compound & case & method & remark & result \\
\hline
interstitial N impurity in the subsurface of Mo(321) (stepped) & adsorbate density 10.8 N nm⁻² (6/cell), lowest-energy position of the weakest-bound atom for depths from 2.15 to 4.3 Å, remaining adsorbates on the surface & rev-vdW-DF2 & a whole plane shifted sideways, so it may depend on the slab's size & height of N above the clean surface's top atoms -3.44 Å; distance from N to the nearest Mo 1.98 Å; distance from N to the nearest other N of the layer 4.62 Å; Bader charge of N -1.45 e \\
interstitial N impurity in the subsurface of Rh(211) (stepped) & weakest-bound N at 5.6 atoms/nm² (4/cell), most stable subsurface site at depth ≤ 2.15 Å, others still adsorbed & rev-vdW-DF2 & - & height of N above the clean surface's top atoms -0.55 Å; distance from N to the nearest Rh 1.86 Å; distance from N to the nearest other N of the layer 3.24 Å; Bader charge of N -0.75 e \\